Co(As) in Ni5GaAs (space group P4/mmm) (1 in 4) was studied in DFT-LDA, where its DOS within ~0.4 eV of EF equals 0.921 states/eV per atom, its spin polarization ratio near the Fermi energy equals -23.15 %, its net spin magnetisation per cell equals 3.919 μB and its maximum atom-resolved spin moment equals 1.875 μB.

Within SG4, Nb4Si4BiSb3 (space group I4mm) (remark: doubtful: it includes the strain energy of another functional's geometry) is found to have a formation energy from the elements of -0.52 eV per atom.

Within DFT (PBEsol), SrMgO2 (space group P3121) is found to have a static k value of 12.8.

Within r2SCAN meta-GGA, Zr3Sn (space group Pm-3m) is found to have a DOS within ~0.4 eV of EF of 1.130 states/eV per atom, a GH of 42.01 GPa, a Young's modulus E in the Hill approximation of 111.2 GPa, a C11 of 127.5 GPa, a C12 of 93.84 GPa and a C44 of 76.10 GPa.

Within r2SCAN meta-GGA, Cd2GeSe4 (space group Fmm2) is found to have a cell parameter a of 8.728 Å, a unit-cell parameter b of 8.728 Å, a c-axis length of 10.58 Å, a calculated density of 5.055 g cm⁻³, a ⟨dNN⟩ of 2.452 Å and a mean separation ⟨d⟩ between germanium and its 4 closest neighbors of 2.368 Å.

Nb5Se4 (space group I4/m) was studied in DFT (PBEsol), where its DOS within ~0.4 eV of EF equals 0.537 states/eV per atom.

Within r2SCAN meta-GGA, SrHOBr(11-20) surface (space group P63mc) (4.1 Å film) is found to have an E_surf of 0.43 J m-2.

A neutral Sr-on-Nb antisite in Sr3Nb4O12 (space group Im-3) (38-atom cell) was studied in HSEsol, where its DOS within ~0.4 eV of EF equals 0.075 states/eV per atom.

A neutral Cu-on-Al antisite in ZrCuAl (space group P31m) (27-atom cell) was studied in r2SCAN meta-GGA, where its DOS within ~0.4 eV of EF equals 0.508 states/eV per atom.

YPt2Si (space group Pnma) was studied in r2SCAN meta-GGA, where its DOS within ~0.4 eV of EF equals 0.351 states/eV per atom.

Within r2SCAN meta-GGA, AgCu6 (space group R-3) is found to have a formation energy from the elements of 0.07 eV per atom.

PbCd3Se2Te2(010) surface (space group Amm2) (10.1 Å film) was studied in MS-PBEl, where its CBM depth below vacuum equals 3.47 eV.

Within B3LYP, MgCd5S2Se4 (space group R3) is found to have a calculated maximum gap around the Fermi energy of 2.290 eV and a calculated gap between the highest occupied and lowest unoccupied levels of 2.290 eV.

Within r2SCAN meta-GGA, InAlSbAs(11-20) surface (space group P3m1) (17.3 Å film) is found to have an E_surf of 0.53 J m-2.

Within DFT (PBEsol), Hf(Bi) in monoclinic Ba2BiSbO6 (1 in 4) is found to have a substitutional energy of -5.46 eV.

LiBaBiI5Cl (space group P1) was studied in DFT (PBEsol), where its bulk elastic modulus equals 13 GPa.